Simulation summary

ScTaO4 (space group Pc); TPSS; calculated band gap 3.1 eV
TiNbO4 (space group No. 166); SCAN; calculated band gap 0.0 eV
VMoS4 (space group No. 12); LDA (VWN); calculated band gap 0.0 eV
SnGeSi8C10 (space group Pm), +5.4% shear strain between [001] and [010]; PBEsol; calculated band gap 0.8 eV
Pb3Si3N8 (space group Pm), on the lattice of Ge3Si3N8; HSE06; calculated band gap 1.8 eV
AlCu (space group No. 187); LDA (VWN); calculated band gap 0.0 eV; vs observed: AlCu (C2/m): band gap = 0 eV (metallic, no gap)
LuTaO4 (space group Pmn21); PBE; calculated band gap 4.5 eV
In2GaAs3 (space group P3m1), +4.5% biaxial strain in the (0001) plane; PBE+SOC; calculated band gap 0.0 eV